DFT results

formula  space group  theory  result
ZnTi2Se4  Fd-3m  DFT (r2SCAN)  electrons per atom (filled shells, Zn 3d) 10; band centre from the Fermi level (filled shells, Zn 3d) -7.63 eV; electrons per atom (filled shells, Ti 3d) 2.7; band centre from the Fermi level (filled shells, Ti 3d) -2.38 eV; electrons per atom (filled shells, Se 4p) 4.8; band centre from the Fermi level (filled shells, Se 4p) -3.50 eV
C13H11N3O3  Pc  r²SCAN+rVV10  electrons per atom (filled shells, N 2p) 2.7; band centre from the valence band top (filled shells, N 2p) -6.29 eV